With DFT (r2SCAN), we obtain for Li3LuSb2 (P-3m1) a N(E_F) including spin-orbit coupling of 0.013 per eV per atom.

With r²SCAN+rVV10 shifted to the HSE06 gap, we obtain for PaBa2Tl3S6 (C2/m) a refractive index at 589 nm for light polarized at 4° to a of 2.56, a refractive index n_b at 589 nm of 2.57 and a refractive index at 589 nm nearly normal to the ab plane of 2.65.